compound, theory, remark, lowest-barrier direction's hop activation energy [eV], activation barrier for atomic exchange between the adatom and the surface layer [eV]
one Ir adatom on Ir(111) with substitutional Ag at x = 0.25 in the first atomic layer, r²SCAN+rVV10, not checked against measurements; the added element's arrangement is assumed, 1.742, 1.085